Calculated properties

Within r2SCAN, Y2Pt3Al4Ge (space group P-4m2) is found to have an electrons per atom (filled shells, Y 4d) of 2.0, a band centre from the Fermi level (filled shells, Y 4d) of -2.46 eV, an electrons per atom (filled shells, Pt 5d) of 9.1, a band centre from the Fermi level (filled shells, Pt 5d) of -3.92 eV, an electrons per atom (filled shells, Al 3p) of 2.2 and a band centre from the Fermi level (filled shells, Al 3p) of -3.56 eV. rhombohedral thorium(IV) nitride (space group R-3m, No. 166) was studied in r2SCAN, where its electrons per atom (filled shells, Th 6d) equals 1.8, its band centre from the valence band top (filled shells, Th 6d) equals -2.68 eV, its electrons per atom (filled shells, Th 5f) equals 0.6, its band centre from the valence band top (filled shells, Th 5f) equals -1.69 eV, its electrons per atom (filled shells, N 2p) equals 3.9 and its band centre from the valence band top (filled shells, N 2p) equals -1.99 eV. Ca2YGaO (space group P4/mmm) was studied in r2SCAN, where its electrons per atom (filled shells, O 2p) equals 5.2 and its band centre from the Fermi level (filled shells, O 2p) equals -5.82 eV. tetragonal NbNi9Ge2 (space group P4/mmm, No. 123) was studied in r2SCAN, where its electrons per atom (filled shells, Ge 4p) equals 3.1 and its band centre from the Fermi level (filled shells, Ge 4p) equals -5.13 eV. Within r2SCAN, tetragonal Mn2Pd9Ag (space group P4/mmm, No. 123) is found to have an electrons per atom (filled shells, Mn 3d) of 5.4, a band centre from the Fermi level (filled shells, Mn 3d) of -2.90 eV, an electrons per atom (filled shells, Pd 4d) of 9.4, a band centre from the Fermi level (filled shells, Pd 4d) of -2.56 eV, an electrons per atom (filled shells, Ag 4d) of 9.8 and a band centre from the Fermi level (filled shells, Ag 4d) of -4.37 eV. Within r2SCAN, monoclinic Hf4NiPt3 (space group Pm, No. 6) is found to have an electrons per atom (filled shells, Hf 5d) of 3.0, a band centre from the Fermi level (filled shells, Hf 5d) of -2.83 eV, an electrons per atom (filled shells, Ni 3d) of 8.8, a band centre from the Fermi level (filled shells, Ni 3d) of -2.17 eV, an electrons per atom (filled shells, Pt 5d) of 8.8 and a band centre from the Fermi level (filled shells, Pt 5d) of -4.35 eV. Within r2SCAN+U, Cu3WO6 (space group Pa-3) is found to have an electrons per atom (filled shells, Cu 3d) of 9.2, a band centre from the valence band top (filled shells, Cu 3d) of -3.20 eV, an electrons per atom (filled shells, W 5d) of 3.0, a band centre from the valence band top (filled shells, W 5d) of -4.45 eV, an electrons per atom (filled shells, O 2p) of 5.0 and a band centre from the valence band top (filled shells, O 2p) of -3.06 eV. Within r2SCAN+rVV10, Ag2CdSnS4 (space group Pm) is found to have an electrons per atom (filled shells, Sn 5p) of 1.9, an electrons per atom (filled shells, S 3p) of 4.9 and a band centre from the Fermi level (filled shells, S 3p) of -3.23 eV.